First-principles data

Compound, System, Theory, Remark, log10 k_fwd (s⁻¹) at 200 °C, log10 k_fwd (s⁻¹) at 300 °C, log10 k_fwd (s⁻¹) at 400 °C, log10 of the backward rate constant in site⁻¹ s⁻¹ at 300 °C and unit coverages
"IrF* + * → Ir* + F* on Ir(111), with * a surface site", -, harmonic transition-state theory on rev-vdW-DF2, this method missed its lab check on barriers, -1.9, 0.6, 2.4, 12.8
surface reaction CF3C(O)O_ads → CF2C(O)O_ads + F_ads on single-crystal Ru(0001), -, harmonic transition-state theory on rev-vdW-DF2, this method missed its lab check on barriers, 2.7, 4.5, 5.8, 0.9
surface reaction CH3C(CH2)CH2(ads) → tmm(ads) + H(ads) on Mo(111), tmm: trimethylenemethane, harmonic transition-state theory on optB88-vdW//rev-vdW-DF2, the same calculation in rev-vdW-DF2 missed its lab check on barriers, 9.3, 9.8, 10.2, 5.1
CH* decomposition to C* and H* over iodine-covered Rh(111) (6.0 I adatoms per nm²), slab cell with a surface area of 1.01 nm², harmonic transition-state theory on optB88-vdW//rev-vdW-DF2, the same calculation in rev-vdW-DF2 missed its lab check on clean surfaces' barriers, -0.5, 2.0, 3.7, 7.7